Ru(dmpd)2 adsorbed on Ru(0001) precovered with 3.8 NH per nm² (1.59 nm² cell, dmpd: 2,4-dimethylpentadienyl) was studied in RPBE//rev-vdW-DF2 (remark: the same calculation in rev-vdW-DF2 missed its lab check on clean surfaces), where its adsorption energy, with more negative values meaning stronger binding equals 1.66 eV and its change in E_ads with respect to the pristine surface (positive = less strongly bound) equals 0.75 eV.
Within HSE06, Ni on the Ga site in β-gallium oxide (charge 0, spin 1/2, on the Ga site with 6 O at a mean 2.00 Å, about C1 symmetry, nucleus: O with 2 Ga at 1.81 to 1.90 Å and 1 Ni at 2.03 Å, 2.03 Å from the atom with the most spin) is found to have a ¹⁷O principal hyperfine coupling constant (smallest in magnitude) of -49.0 MHz, an intermediate-magnitude principal value of the ¹⁷O hyperfine tensor of -49.1 MHz, a ¹⁷O principal hyperfine coupling constant (largest in magnitude) of -97.1 MHz and a core-polarization contribution to the ¹⁷O isotropic hyperfine coupling constant of 12.3 MHz.
Mo(C6H6)2 adsorbed on Si0.5Ge0.5(100)-(2×1), with one H on each dimer atom (coverage 0.82 per nm², intact) was studied in r2SCAN+rVV10 (remark: the gap nearly closes, so it's sensitive to the cell and method; one random arrangement of the alloy), where its minimum nonbonded Mo(ads)···H(surf) distance equals 3.39 Å and its largest Δd(Mo-C) on adsorption equals 0.013 Å.
Within RPBE on rescaled r2SCAN geometries, an isolated 1.4 nm thick (110) slab of Ta (tantalum) in #229 (6 monolayers) (remark: not checked against measurements) is found to have an E − E_bulk per atom at 0 K of 0.365 eV atom⁻¹ and an excess energy per unit nominal surface area at 0 K of 2.22 J m⁻².